DFT results

HSE06-D3(BJ)//r2SCAN+rVV10 with a ωB97M-V cluster correction gives the reaction O-Sn(iPr)(NMe2)2* + H2O → O-Sn(iPr)(NMe2)(OH)* + HNMe2 (co-reactant's ligand exchange; following O-H* + Sn(iPr)(NMe2)3 → O-Sn(iPr)(NMe2)2* + HNMe2; the grafted Sn is bonded to one O of the surface) on (101) surface of α-cristobalite SiO$_2$ with 4.9 Q³ silanols per nm² (cell area 1.63 nm²) (remark: not checked against measurements) an adsorption energy before reaction (negative if bound) of -0.66 eV, a reaction energy (from the separated reactants to the separated products) of -0.12 eV, a reaction energy (from the separated reactants to the adsorbed products, before desorption) of -0.71 eV and a desorption energy of the gaseous product of 0.58 eV.
r2SCAN+rVV10 predicts that the etch step (*Ge)(*Si)(*SiCl)SiCl + Cl(g) → (*Si)(*SiCl)SiCl2 + *Ge• (Cl• breaking the Si-Ge back bond, from the Si side; Ge in place of one of the site's Si neighbours) on dimer-reconstructed Si(100)-(2×1) surface with each dimer atom capped by one Cl (1.18 nm² supercell) (remark: not checked against measurements; without the halogen atom's spin-orbit coupling) has an adsorption energy before reaction (negative if bound) of -0.28 eV.
HSE06-D3(BJ)//r2SCAN+rVV10 with a ωB97M-V cluster correction gives the etch step (*Ge)(*GeH)GeCl2 + HCl(g) → (*Ge)GeCl3 + *GeH2 (HCl breaking the Ge-Ge chain bond; once the site has reacted with 1 HCl) on Ge(110) surface with each topmost Ge atom bonded to one H atom (cell area 1.36 nm²) (remark: not checked against measurements) an adsorption energy before reaction (negative if bound) of -0.27 eV.
RPBE//r2SCAN+rVV10 predicts that the reaction Ni(CO)4 → Ni(CO)3* + CO (neutral ligand's displacement) on β-Si3N4(0001) with 6.0 NH2 and 6.0 NH per nm² (1.50 nm² cell) (remark: not checked against measurements) has an adsorption energy before reaction (negative if bound) of 0.23 eV, a reaction energy (from the separated reactants to the separated products) of 1.08 eV, a reaction energy (from the separated reactants to the separated products, at the best site found) of 0.80 eV, a reaction energy (from the separated reactants to the adsorbed products, before desorption) of 1.14 eV and a desorption energy of the gaseous product of -0.06 eV.
HSE06-D3(BJ)//r2SCAN+rVV10 predicts that the ligand transfer F* + SiCl(CH3)3 → Cl* + SiF(CH3)3, which hands Cl to a top Al atom (originally bonded to 3 O and 3 F) on (0001) surface of fluorinated α-Al$_2$O$_3$, 15.3 F atoms/nm² (1.37 nm² supercell) (remark: not checked against measurements) has an adsorption energy before reaction (negative if bound) of -0.43 eV and a reaction energy (from the separated reactants to the separated products, in the surface's lowest form found) of 0.65 eV.